Calculated properties

- one In atom on free-standing pristine monolayer 1H-MoS2, at 2% biaxial tension, at the transition state for passing through: r2SCAN+rVV10 deformation energy of the sheet 6.89 eV
- single Zr atom on freestanding GaS monolayer with one S vacancy in the top S layer, at the transition state for passing through: r2SCAN+rVV10 deformation energy of the sheet 5.22 eV
- Sr single atom + V_S(top) in free-standing 1T-HfS2 monolayer, at the transition state for passing through: r2SCAN+rVV10 (remark: the path didn't fully converge) deformation energy of the sheet 4.20 eV
- one B atom interacting with a free-standing 1H-WS2 monolayer containing one V_S on its top face, at the transition state for passing through: r2SCAN+rVV10 (remark: bonds of the sheet break open) deformation energy of the sheet 3.04 eV, net spin moment 1 μB
- one Ta atom on free-standing pristine monolayer 1H-MoS2, at 2% biaxial tension, at the transition state for passing through: r2SCAN+rVV10 deformation energy of the sheet 7.74 eV
- one Cs atom on free-standing monolayer 1H-MoSe2 with a vacancy of one Mo and all its six Se neighbours, at the transition state for passing through: r2SCAN+rVV10 deformation energy of the sheet 0.26 eV
- Cs adatom on a free-standing 1T-PtS2 monolayer with a nearest-neighbour S divacancy across the layer, one vacancy in the top and one in the bottom face, at the transition state for passing through: r2SCAN+rVV10 deformation energy of the sheet 4.69 eV
- lone calcium adatom on suspended monolayer 1H-MoTe2 with one oxygen dopant replacing an Te atom of the upper face, at the transition state for passing through: r2SCAN+rVV10 deformation energy of the sheet 4.71 eV